DFT results

silicon (Si), point defect Al(Si), charge -1, Td symmetry, atom: the defect's Al, with 4 Si as neighbours by PBEsol at r²SCAN's lattice => Einstein frequency along the stiffest axis (all other atoms fixed, 64-site supercell, single k-point) 342 cm⁻¹
monoclinic hafnium dioxide [P2_1/c], (Si(Hf) + O(i)) complex, charge -2, at a 3-fold site of O, C1 symmetry, atom: the defect's Si, with 4 O as neighbours by r²SCAN => Einstein wavenumber ν̃_E in the stiffest direction with the remaining atoms held fixed 639 cm⁻¹, ν̃_E (intermediate-stiffness axis, all other atoms fixed) 625 cm⁻¹, lowest vibrational wavenumber from the single-atom partial Hessian (all other atoms frozen) 532 cm⁻¹